Calculated properties

Calculations on Y2RuF2 (space group I4/mmm) with r²SCAN yield an Y–F nearest-neighbor distance of 2.38 Å and an Y–Ru nearest-neighbor distance of 3.00 Å. Calculations on NpLiNa2Cl8 (space group P2/m) with r2SCAN+rVV10 yield a Li–Cl nearest-neighbor distance of 2.29 Å, a Np–Cl nearest-neighbor distance of 2.51 Å and a Na–Cl nearest-neighbor distance of 2.63 Å. Calculations on V2MnCdO7 (space group C2) with r2SCAN+U yield a V–O nearest-neighbor distance of 1.69 Å, a Mn–O nearest-neighbor distance of 2.14 Å and a Cd–O nearest-neighbor distance of 2.22 Å. With r²SCAN, we obtain for ZnAg7Ca2 (space group P-4m2) a shortest Ag–Ag distance of 2.70 Å, an Ag–Zn nearest-neighbor distance of 2.73 Å and a Ca–Ag nearest-neighbor distance of 3.17 Å. Calculations on ordered Mg0.8Zn0.2In (space group P-1) with r²SCAN yield a Mg–In nearest-neighbor distance of 3.03 Å and a Zn–In nearest-neighbor distance of 3.09 Å. Calculations on InCa8N4 (space group I4/m) with r²SCAN yield a Ca–N nearest-neighbor distance of 2.39 Å and a Ca–In nearest-neighbor distance of 3.57 Å. With r²SCAN, we obtain for ZnPd2La2 (space group P4/mbm) a shortest Pd–Pd distance of 2.80 Å, a La–Pd nearest-neighbor distance of 2.90 Å and a Pd–Zn nearest-neighbor distance of 3.02 Å. Calculations on VY2B6 (space group P6/mmm) with r²SCAN yield a shortest B–B distance of 1.75 Å, a V–B nearest-neighbor distance of 2.52 Å and an Y–B nearest-neighbor distance of 2.62 Å. With r²SCAN, we obtain for BiAlO3 (space group Pnma) an Al–O nearest-neighbor distance of 1.92 Å and a Bi–O nearest-neighbor distance of 2.38 Å. With r²SCAN, we obtain for ordered Nb3Sn0.75Ge0.25 (space group Pmmm) a shortest Nb–Nb distance of 2.53 Å, a Nb–Ge nearest-neighbor distance of 2.86 Å and a Nb–Sn nearest-neighbor distance of 2.94 Å. With r2SCAN+rVV10, we obtain for C3H9Li2NO7S (space group P-1) an O–H nearest-neighbor distance of 0.97 Å, a N–H nearest-neighbor distance of 1.03 Å, a C–H nearest-neighbor distance of 1.09 Å, a C–O nearest-neighbor distance of 1.26 Å, an O–S nearest-neighbor distance of 1.46 Å and a Li–O nearest-neighbor distance of 1.88 Å. Calculations on BaSrMg2F8 (space group I-4) with r²SCAN yield a Mg–F nearest-neighbor distance of 1.89 Å, a Sr–F nearest-neighbor distance of 2.51 Å and a Ba–F nearest-neighbor distance of 2.63 Å.